First-principles data

Within r2SCAN+rVV10 shifted to the HSE06 gap, Gd6FeCl10 (P-1) is found to have a calculated onset above band gap of 0.04 eV, an onset of direct absorption at 10 per μm of 1.91 eV, a direct absorption at 589 nm of 9.7 per μm and an efficiency of an ideal solar cell 0.5 μm thick by direct absorption of 25.0 %.

Within r2SCAN+rVV10 shifted to the HSE06 gap, Ba2ThBe2As4 (C2/m) is found to have a calculated onset above band gap of 0.40 eV, an onset of direct absorption at 10 per μm of 1.95 eV, a direct absorption at 589 nm of 13 per μm and an efficiency of an ideal solar cell 0.5 μm thick by direct absorption of 14.5 %.

Within r2SCAN+rVV10 shifted to the HSE06 gap, Ca2PaScBi4 (P2/m) is found to have a calculated onset above band gap of 0.29 eV, an onset of direct absorption at 10 per μm of 1.04 eV, a direct absorption at 589 nm of 53 per μm and an efficiency of an ideal solar cell 0.5 μm thick by direct absorption of 7.9 %.

Within r2SCAN+rVV10 shifted to the HSE06 gap, CsAgHfS3 (P21/m, #11) is found to have a calculated onset above band gap of 0.71 eV, an onset of direct absorption at 10 per μm of 3.31 eV, a direct absorption at 589 nm of 0.38 per μm and an efficiency of an ideal solar cell 0.5 μm thick by direct absorption of 12.3 %.

C12H8N6O2S2 (P-1, #2) was studied in r2SCAN+rVV10 shifted to the HSE06 gap, where its calculated onset above band gap equals 0.02 eV, its onset of direct absorption at 10 per μm equals 2.56 eV, its direct absorption at 589 nm equals 0.064 per μm and its efficiency of an ideal solar cell 0.5 μm thick by direct absorption equals 21.1 %.

Within r2SCAN shifted to the HSE06 gap, LaO2 (P-1, #2) is found to have a calculated onset above band gap of 0.21 eV, an onset of direct absorption at 10 per μm of 2.75 eV, a direct absorption at 589 nm of 0.00 per μm and an efficiency of an ideal solar cell 0.5 μm thick by direct absorption of 11.5 %.

Within r2SCAN shifted to the HSE06 gap + SOC, Ba2Cd2O2TeSe (P3m1, #156) is found to have a calculated onset above band gap of 1.14 eV, an onset of direct absorption at 10 per μm of 3.29 eV, a direct absorption at 589 nm of 0.37 per μm and an efficiency of an ideal solar cell 0.5 μm thick by direct absorption of 10.6 %.

LiCr2TiO6 (P1, #1) was studied in r2SCAN+U shifted to the HSE06 gap, where its calculated onset above band gap equals 0.18 eV, its onset of direct absorption at 10 per μm equals 2.11 eV and its efficiency of an ideal solar cell 0.5 μm thick by direct absorption equals 18.7 %.

Rb4LaU3Te8 (R-3m) was studied in r2SCAN+rVV10 shifted to the HSE06 gap, where its calculated onset above band gap equals 0.00 eV, its onset of direct absorption at 10 per μm equals 1.42 eV, its direct absorption at 589 nm equals 8.2 per μm and its efficiency of an ideal solar cell 0.5 μm thick by direct absorption equals 31.1 %.

KSrZnF6 (Imma, #74) was studied in r2SCAN shifted to the HSE06 gap, where its calculated onset above band gap equals 0.02 eV, its onset of direct absorption at 10 per μm equals 2.26 eV and its efficiency of an ideal solar cell 0.5 μm thick by direct absorption equals 21.6 %.

Within r2SCAN shifted to the HSE06 gap, Cd2Ge2AsP3 (C2, #5) is found to have a calculated onset above band gap of 0.22 eV, an onset of direct absorption at 10 per μm of 2.35 eV, a direct absorption at 589 nm of 5.0 per μm and an efficiency of an ideal solar cell 0.5 μm thick by direct absorption of 27.7 %.

SrCd2As2 (P-3m1, #164) was studied in r2SCAN+rVV10 shifted to the HSE06 gap, where its calculated onset above band gap equals 0.07 eV, its onset of direct absorption at 10 per μm equals 2.06 eV, its direct absorption at 589 nm equals 11 per μm and its efficiency of an ideal solar cell 0.5 μm thick by direct absorption equals 28.3 %.

Within r2SCAN+rVV10 shifted to the HSE06 gap, CuScSb2S5 (Cmc21, #36) is found to have a calculated onset above band gap of 0.27 eV, an onset of direct absorption at 10 per μm of 2.66 eV, a direct absorption at 589 nm of 2.4 per μm and an efficiency of an ideal solar cell 0.5 μm thick by direct absorption of 21.3 %.

Within r2SCAN+rVV10 shifted to the HSE06 gap, K2Sc2UTe6 (C2/m) is found to have a calculated onset above band gap of 0.18 eV, an onset of direct absorption at 10 per μm of 2.43 eV, a direct absorption at 589 nm of 0.31 per μm and an efficiency of an ideal solar cell 0.5 μm thick by direct absorption of 21.5 %.

CsIn2TiCl6 (C2/m, #12) was studied in r2SCAN+U+rVV10 shifted to the HSE06 gap, where its calculated onset above band gap equals 0.82 eV, its onset of direct absorption at 10 per μm equals 4.67 eV, its direct absorption at 589 nm equals 0.00 per μm and its efficiency of an ideal solar cell 0.5 μm thick by direct absorption equals 2.4 %.

Within r2SCAN+rVV10 shifted to the HSE06 gap, LaVSe4 (P-1, #2) is found to have a calculated onset above band gap of 0.26 eV, an onset of direct absorption at 10 per μm of 2.28 eV, a direct absorption at 589 nm of 2.3 per μm and an efficiency of an ideal solar cell 0.5 μm thick by direct absorption of 19.8 %.